Simulation summary

cubic In4 P1 Sb3 in No. 215, lattice parameters set to In4As3P values | LDA | calculated smallest direct gap: 0.498 eV
La2MnSiO6 in P4/mmm | SCAN (remark: doubtful: it includes the strain energy of another functional's geometry) | formation energy: -3.1 eV per atom
hexagonal ReO3 (rhenium trioxide) in No. 182, -3% isotropic strain within the (0001) plane | PBEsol | min. optical phonon freq. at Γ (imag. as negative): 185.3 1/cm
orthorhombic Gd-Al-Pb compound GdAlPb in No. 63 | PBE+U | formation energy: -0.2 eV per atom
Ge1 Se2 Sn1, two-dimensional structure | HSEsol (remark: doubtful) | E_vac − E_VBM: 5.2 eV
monoclinic ZrTi3Si4 (zirconium titanium silicide) in No. 9, under biaxial strain of +1.5% in the (001) plane, other dimensions fixed | PBE | ⟨d_NN⟩: 2.525 angstrom | shortest Ti–neighbor distance in the first coordination shell: 2.607 angstrom | maximum distance from Ti to its first-shell neighbors: 2.890 angstrom
hexagonal As1 O7 Sb1 Si1 in No. 173, P = 10 GPa | HSE06@PBE | calculated smallest direct gap: 4.083 eV
monoclinic C2 Mg2 O3 Se3 in No. 5 | SevenNet-l3i5 (machine-learned potential) (remark: without LO-TO splitting) | highest-frequency Γ mode without LO–TO splitting: 1653 1/cm
orthorhombic CrMoO6 (chromium molybdenum oxide) in No. 38 | PBE | density of states N(E) averaged over approximately E_F ± 0.2 eV: 0.140 states/eV per atom
rutile titania, -1.5% isotropic strain within the (100) plane | LDA | total energy per atom referenced to zero strain: 4.236 meV/atom | ⟨σ_∥⟩ (tension positive): -4.553 GPa
hcp Ag in P63/mmc, +2.4% biaxial strain in the (10-10) plane, other dimensions held | PET-OMat-S (machine-learned potential) | total energy per atom referenced to zero strain: 11.31 meV/atom | ⟨σ_∥⟩ (tension positive): 3.903 GPa
trigonal Al4 In2 N3 Sb3 in No. 156 | PET-MAD-S 1.6 (machine-learned potential) (remark: doubtful: it includes the strain energy of another functional's geometry) | formation energy: -0.3 eV per atom